Computed values

When the (110) surface of FeAlO4 (I41md) (8.7 Å film) is calculated with PET-OMat-S (machine-learned potential) (remark: not the ground state), the surface energy σ is 0.73 J m-2.
We ran HSE on cubic PtSbAs(001) (P2_13, No. 198) (12.4-Å-thick slab) and found that its ionization potential (IP) is 5.10 eV.
When a Co dopant on a Ni site in tetragonal Pt2Ni2GeSi (P4mm, No. 99) (1 in every 8 substituted) is calculated with r2SCAN+rVV10, the density of electronic states g(E) within roughly 0.4 eV on either side of the Fermi level is 0.217 states/eV per atom.
When hexagonal MoN (molybdenum nitride) (P6_3/mmc, No. 194) is calculated with r²SCAN, the lattice parameter a is 2.850 Å and the c-axis lattice parameter is 11.41 Å.
When a Bi dopant on a Sn site (site 3 of 3) in monoclinic TiSn3S4Se4 (Pm, No. 6) (1 in every 6 substituted) is calculated with optB86b-vdW (remark: doubtful: it includes the strain energy of another functional's geometry), the substitutional energy is 1.11 eV.
We ran HSE on a neutral As vacancy (site 2 of 3) in monoclinic AlB3PAs3 (Pm, No. 6) (32-atom supercell) and found that its density of electronic states g(E) within roughly 0.4 eV on either side of the Fermi level is 0.102 states/eV per atom.
We ran GGA-PBEsol on TaV2Pt (Ama2) and found that its volume per atom is 14.8 Å³/atom.
When Pb substituting for Ge (site 1 of 3) in RhGe4 (P3121) (1 in 24) is calculated with BEEF-vdW (remark: doubtful: it includes the strain energy of another functional's geometry), the substitutional energy is 0.78 eV.
We ran r²SCAN on cubic Rh7Pd intermetallic (Fm-3m, No. 225) and found that its density of electronic states g(E) within roughly 0.4 eV on either side of the Fermi level is 1.488 states/eV per atom.
We ran rVV10 on a Hf dopant on a vanadium site (site 1 of 2) in monoclinic ZrV2SnSe8 (zirconium vanadium tin selenide) (P2/m, No. 10) (1 in every 4 substituted) and found that its lattice parameter a is 6.608 Å, its unit-cell parameter b is 3.719 Å, its c-axis lattice parameter is 12.00 Å, its average distance from the impurity site to the 6 nearest atoms is 2.700 Å and its atomic volume change ΔΩ/Ω0 is 2.361 %.
When Cd substituting for In (site 2 of 7) in In7P6As (R3m) (1 in 21) is calculated with GGA-PBEsol, the substitutional energy is 0.86 eV.
When hexagonal Ca3Sb2P (P6_3, No. 173) is calculated with GGA-PBEsol, the density of electronic states g(E) within roughly 0.4 eV on either side of the Fermi level is 0.185 states/eV per atom and the ΔH_mix relative to CaP (P-62m) and CaSb (P-62m) is 59.10 meV atom⁻¹.
We ran GGA-PBEsol on a neutral Ir-on-Zn antisite defect (14-fold site) in tetragonal Ir4Zn3Si (iridium zinc silicide) (I4/mmm, No. 139) (32-atom cell, μi = μi(pure element)) (remark: doubtful) and found that its energy of formation is 1.72 eV.
When a neutral Te vacancy in rhombohedral WMoS3Te (R3m, No. 160) (54-atom cell, μi = μi(pure element)) is calculated with rVV10, the energy of formation is 0.92 eV.
We ran GGA-PBEsol on triclinic BaCrP2O7 (P-1, No. 2) and found that its formation enthalpy is -2.44 eV/atom.
When a P dopant on a Se site in trigonal Ge3SeTe2 (P3m1, No. 156) (1 in every 4 substituted) is calculated with revTPSS (remark: doubtful: it includes the strain energy of another functional's geometry), the substitutional energy is 0.94 eV.